GGA-PBEsol gives CrFeIrPt [Pmm2] (2:2 superlattice) (remark: not the ground state; doubtful) a magnetic moment per atom of 0.32 Bohr magnetons per atom.
r²SCAN predicts that CoPdMnNi [R-3m] (2:2 superlattice) has a magnetic moment per atom of 1.67 Bohr magnetons per atom.
r²SCAN gives CrTi2HfC4 [Cm] a magnetic moment per atom of 0.21 Bohr magnetons per atom.
r²SCAN predicts that Ce2NiZn3 [Pmm2] has a magnetic moment per atom of 0.26 Bohr magnetons per atom.
HSE predicts that Sc2Ru3Co [R-3m] (remark: doubtful: the cells may be in different spin or electronic states, so their differences needn't come from the stated change) has a magnetic moment per atom of 0.08 Bohr magnetons per atom.
GGA-PBEsol gives full-Heusler FeCo2Al a magnetic moment per atom of 1.23 Bohr magnetons per atom. In the lab, it shows a saturation moment per atom of 1.38 μB.
r²SCAN predicts that FePtMn2Ni4 [Amm2] has a magnetic moment per atom of 1.67 Bohr magnetons per atom.
HSE predicts that CrRu2Ga2 [I4/mmm] has a magnetic moment per atom of 0.46 Bohr magnetons per atom.